DFT results

PET-MAD-S 1.6 (machine-learned potential) predicts that Ti2PtPdSi4 (Pm, #6) ([010] axis strained uniaxially by -2%) has a volume of 14.9 Å³/atom.